compound & space group & case & theory & substitutional energy [eV] \\
\hline
W3RhB3 & Cmcm & S replacing B (S_B) (next to 2 B), 1 out of 18 & DFT-PBEsol & 3.56 \\